Computed values

Au3Ag (P-6m2) was studied in PET-OMat-S (machine-learned potential), where its volume equals 17.9 Å³ per atom.